DFT (r2SCAN) predicts that PtFe<sub>8</sub> in #139 has a volume of 12.2 Å3/atom.
r2SCAN+rVV10 gives Ti2AsTe2 in R-3m a volume of 23.0 Å3/atom.
DFT (r2SCAN) predicts that Cu<sub>3</sub>Zr<sub>3</sub>O in #227 has a volume of 14.8 Å3/atom.
r2SCAN+rVV10 predicts that HgAg<sub>2</sub>GeSe<sub>4</sub> in #121 has a volume of 26.1 Å3/atom.